At the PBEsol with a finer k-mesh on r²SCAN+rVV10 geometries level, a wurtzite Al₀.₆₇Sc₀.₃₃N(0001) capacitor with Ru(0001) electrodes under short-circuit boundary conditions (8 cation planes thick, ordered alloy with zigzag chains of the rarer cation, hcp Ru strained to fit the film, abrupt single-domain model, with 2/3 N added for each outermost cation at its top interface, polarized toward the top interface) (remark: not checked against measurements; includes any change in the interface's reconstruction) shows an energy relative to the stoichiometric interface (N₂ reference at 0 K, uncorrected) of -1.13 eV per N added.

According to r²SCAN+rVV10, (111)-oriented polar orthorhombic HfO₂ (space group Pca2_1) between short-circuited (0001)-oriented ruthenium electrodes (6 cation planes thick, hcp Ru strained to fit the film, abrupt single-domain model, polarization counted from cubic fluorite, with 1/2 N added for each outermost cation at its top interface, polarized toward the top interface) (remark: not checked against measurements; includes any change in the interface's reconstruction) has an energy relative to the stoichiometric interface (N₂ reference at 0 K, uncorrected) of -1.17 eV per N added.

According to PBEsol with a finer k-mesh on r²SCAN+rVV10 geometries, (001)-oriented polar orthorhombic ZrO₂ (space group Pca2_1) between short-circuited (110)-oriented molybdenum electrodes (8 cation planes thick, bcc Mo strained to fit the film, abrupt single-domain model, polarization counted from cubic fluorite, with 1/2 N added for each outermost cation at its top interface, polarized away from the top interface) (remark: not checked against measurements; includes any change in the interface's reconstruction) has an energy relative to the stoichiometric interface (N₂ reference at 0 K, uncorrected) of -2.03 eV per N added.

At the PBEsol with a finer k-mesh on r²SCAN+rVV10 geometries level, a wurtzite AlN(0001) capacitor with Ru(0001) electrodes under short-circuit boundary conditions (8 cation planes thick, hcp Ru strained to fit the film, abrupt single-domain model, with 2/3 N added for each outermost cation at its top interface, polarized toward the top interface) (remark: not checked against measurements; includes any change in the interface's reconstruction) shows an energy relative to the stoichiometric interface (N₂ reference at 0 K, uncorrected) of -0.91 eV per N added.